Computed values

Calculations on CuSc6Sb2 (P-62m, #189) with r2SCAN meta-GGA yield an unscreened plasma energy of the conduction electrons of 2.17 eV, a minimum Drude plasma frequency over polarization directions of 1.50 eV, an energy of the lowest-lying plasmon of 14.62 eV, a fraction of incident sunlight absorbed by an opaque specimen of 53 %, a luminous transmittance of a 10 nm thick film of 39 % and a spectral width of the indefinite-permittivity range of 0.00 eV. With r2SCAN meta-GGA, we obtain for CuCaN (P4/mmm, #123) an unscreened plasma energy of the conduction electrons of 1.61 eV, a minimum Drude plasma frequency over polarization directions of 0.99 eV, an energy of the lowest-lying plasmon of 5.01 eV, a fraction of incident sunlight absorbed by an opaque specimen of 70 %, a luminous transmittance of a 10 nm thick film of 61 % and a spectral width of the indefinite-permittivity range of 0.00 eV. With r2SCAN meta-GGA, we obtain for Zn3AuPdRhZr3 (P-6, #174) an unscreened plasma energy of the conduction electrons of 3.16 eV, a minimum Drude plasma frequency over polarization directions of 2.36 eV, an energy of the lowest-lying plasmon of 13.46 eV, a fraction of incident sunlight absorbed by an opaque specimen of 41 %, a luminous transmittance of a 10 nm thick film of 18 % and a spectral width of the indefinite-permittivity range of 0.00 eV. Calculations on Pt2Bi (C2/m) with r2SCAN meta-GGA yield an unscreened plasma energy of the conduction electrons of 4.92 eV, a minimum Drude plasma frequency over polarization directions of 4.22 eV, an energy of the lowest-lying plasmon of 11.69 eV, a −Re(ε)/Im(ε) at a wavelength of 633 nm of 0.36, a fraction of incident sunlight absorbed by an opaque specimen of 35 % and a luminous transmittance of a 10 nm thick film of 22 %. With r2SCAN+rVV10, we obtain for Y6Bi3Sb2Se (C2/m) an unscreened plasma energy of the conduction electrons of 3.04 eV, a minimum Drude plasma frequency over polarization directions of 2.98 eV, an energy of the lowest-lying plasmon of 0.73 eV, a width of the transparency window above the plasmon of 0.00 eV, a fraction of incident sunlight absorbed by an opaque specimen of 62 % and a luminous transmittance of a 10 nm thick film of 36 %. With r2SCAN meta-GGA, we obtain for Sn4AuRh2 (R-3m, #166) an unscreened plasma energy of the conduction electrons of 5.87 eV, a minimum Drude plasma frequency over polarization directions of 4.32 eV, an energy of the lowest-lying plasmon of 14.88 eV, a −Re(ε)/Im(ε) at a wavelength of 633 nm of 0.04, a fraction of incident sunlight absorbed by an opaque specimen of 39 % and a luminous transmittance of a 10 nm thick film of 28 %. Calculations on ScCu4Zn4 (I4/mmm) with r2SCAN meta-GGA yield an unscreened plasma energy of the conduction electrons of 6.13 eV, a minimum Drude plasma frequency over polarization directions of 5.41 eV, an energy of the lowest-lying plasmon of 11.68 eV, a −Re(ε)/Im(ε) at a wavelength of 633 nm of 0.70, a fraction of incident sunlight absorbed by an opaque specimen of 30 % and a luminous transmittance of a 10 nm thick film of 25 %. With r2SCAN meta-GGA, we obtain for Al4Zn3PdLa2 (P-4m2, #115) an unscreened plasma energy of the conduction electrons of 4.41 eV, a minimum Drude plasma frequency over polarization directions of 4.10 eV, an energy of the lowest-lying plasmon of 13.03 eV, a −Re(ε)/Im(ε) at a wavelength of 633 nm of 0.12, a fraction of incident sunlight absorbed by an opaque specimen of 40 % and a luminous transmittance of a 10 nm thick film of 23 %.